clean rutile SnO$_{2}$(110) surface after O → 2 Br exchange at 4.7 O sites per nm², removal of one surface atom as SnBr4(g), periodic surface cell, 1.29 nm² in area by r²SCAN+rVV10 (remark: not checked against measurements; an upper bound; sensitive to the slab's thickness) → energy cost of removal at the easiest site found, with any ligands abstracted from the surface 2.38 eV
fully H-passivated 4H-SiC(000-1) surface, with one H bonded to every outermost C atom, removal of one surface atom as Si(g), periodic surface cell, 0.98 nm² in area by rev-vdW-DF2//r²SCAN+rVV10 (remark: not checked against measurements; an upper bound; on the hexagonally stacked one of this polytype's two terraces) → energy cost of removal at the easiest site found, with any ligands abstracted from the surface 12.36 eV